First-principles data

- Ba₂Sr₂Pd (P4/mmm): BEEF-vdW N(E) within ~0.4 eV of EF 0.855 states/eV per atom
- ordered KC₂N₂I₀.₅Br₀.₅ (C2/m): SCAN (remark: doubtful: it includes the strain energy of another functional's geometry) formation energy from the elements -0.02 eV/atom
- Co₆BSi₂ (P-62m): PBEsol+SOC N(E) within ~0.4 eV of EF 1.082 states/eV per atom, maximum local spin moment 0.892 μB, maximum absolute m_orb over all atomic sites 0.032 μB
- ordered Ga₀.₇₅Al₀.₂₅As₀.₅Sb₀.₅ (Pm), In dopant on a Ga site (In(Ga)) (site 3 of 3), 1 out of 12: r2SCAN+SOC (remark: doubtful: it includes the strain energy of another functional's geometry) ΔE_sub 0.36 eV
- CaHfIrGa (F-43m): DFT-PBEsol (remark: doubtful) electron effective mass 0.74 m_0
- InGaAl₂N₃P (Cm): DFT-r2SCAN density ρ 4.637 g/cm3, mean nearest-neighbor separation 2.012 Å, average bond length from Ga to its 4 closest atoms 2.092 Å, average bond length from In to its 4 closest atoms 2.236 Å
- HfTaFe4 (F-43m), Nb substituting for Ta, 12.5% Nb: DFT-PBEsol N(E) within ~0.4 eV of EF 1.095 states/eV per atom, spin polarisation of the electronic states near the Fermi level -19.13 %, net magnetic moment of the simulation cell (spin only) 45.47 μB, maximum local spin moment 1.633 μB
- KAuBr3 (C2/m), (100) surface, 5.4 Å film: DFT-r2SCAN computed lowest direct bandgap 0.825 eV